* intermetallic MnFe2Al3 (space group Cmmm, no. 65): r2SCAN meta-GGA density of states within about 0.4 eV of the Fermi energy 0.558 states/eV per atom, spin polarisation near the Fermi level -40.68 %, highest zone-center phonon frequency of the computed cell 387.9 1/cm, largest on-site spin moment 3.106 μB
* HfTeHI (space group Cm, no. 8): HSE06+D3 volume 22.4 Å³ per atom
* AuS2Br (space group C222_1, no. 20): DSH calculated minimum vertical band gap 1.958 eV
* Au3TaTe4 (space group P-43m): CAM-B3LYP calculated minimum vertical band gap 4.347 eV
* Hf2S2SeTe (space group P3m1), on the lattice of Ti2S2SeTe: vdW-DF3-opt1 density of states within about 0.2 eV of the Fermi energy 0.275 states/eV per atom
* magnesium zinc oxide (MgZnO2) (space group R-3m, no. 166), [0001]–[11-20] shear strain: +3.6%: GGA-PBEsol elastic strain energy 2.682 meV per atom, shear component of the stress tensor 2.495 GPa
* MgLaNO (space group Pmc21): HSE06 hybrid DFT (remark: doubtful) hole effective mass (harmonic mean over directions) 0.877 m_0
* strontium digallide (space group P6_3/mmc, no. 194): GGA-PBEsol volume 23.3 Å³ per atom
* potassium aluminum phosphide (K3AlP2) (space group Ibam, no. 72), under biaxial strain of +2.4% in the (001) plane, other dimensions fixed: GGA-PBEsol calculated band gap E_g 0.74 eV
* silver thallium bismuth chloride (Ag2TlBiCl6) (space group R3, no. 146): AM05 formation energy from the elements -0.72 eV/atom
* RaNiBr6 (space group R-3m): r2SCAN meta-GGA formation energy from the elements -1.21 eV/atom
* CsVS2 (space group C2/c): PBEsol+DMFT largest long-lived d-shell local moment in the paramagnetic state 1.153 μB, largest equal-time local magnetic moment of any d shell 2.047 μB, quasiparticle mass enhancement 2.689